Calculated properties

formula & symmetry & theory & enthalpy of formation [eV/atom] \\
\hline
monoclinic Eu2Cl5 & C2/c, monoclinic & r²SCAN+rVV10 & -2.71 \\